formula; system; theory; remark; result
GeH4 adsorbed on bare GaAs(110); coverage 0.74 per nm², intact; r²SCAN+rVV10; -; "d_min(H_ads-Ga_surf) 2.06 angstrom; maximum change in Ge–H bond length upon adsorption 0.037 angstrom"
F/NH-terminated β-Si3N4(0001) (6.0 F/nm², 6.0 NH/nm²); etch step (*N)2(*NH)SiF + FNO(g) → (*N)2SiF2 + *NH(NO) (FNO breaking the Si-N back bond (to *NH)), 1.50 nm² cell; r²SCAN+rVV10; -; change Δp in the outward component of the cell's electric dipole moment from the starting surface to the final state with products adsorbed -0.37 e Å
amorphous In-Zn-O with In:Zn = 5:1; "O atom (bonded to 4 In; 3.18 Å from the defect) at an O vacancy (charge +2; the missing O was bonded to 3 In; nearest metals In at 2.3 Å, In at 2.5 Å, In at 3.0 Å, In at 3.6 Å and In at 3.7 Å)"; LAK on r²SCAN geometries; "such values missed their lab check; a learned potential made the glass; includes a lasting rearrangement of the glass"; electric quadrupole coupling constant C_Q of the O-17 nucleus 3.08 MHz
amorphous SiOₓ with x = 1.5 (modelled as Si44O66); reaction Si-O + H2 → Si-H + H-O of one molecule with one Si-O bond, at one 1.63 Å bond picked as typical, with the attacked Si bonded to 3 O and 1 Si, and the leaving O to 2 Si at an angle of 146° to the bond; PBE0-D3(BJ) on r²SCAN+rVV10 geometries; "the same calculation in r2SCAN+rVV10 missed its lab check on reaction energies; the glass is a bond-switching model"; ΔE_r with respect to the isolated gas molecule and the empty glass host (exothermic if < 0) 1.58 eV